gas-phase reaction SnMe3(acac) → SnMe3 + acac, acac: acetylacetonato by PBE0-D3(BJ) => shortest Sn-O distance to the leaving ligand in the reactant 2.101 Å, longest Sn-O distance to the leaving ligand in the reactant 2.387 Å, total Wiberg-Mayer bond order to the leaving ligand 0.69, Bader charge on the leaving ligand in the reactant -0.74 e, electronic dissociation energy to unrelaxed fragments 389 kJ/mol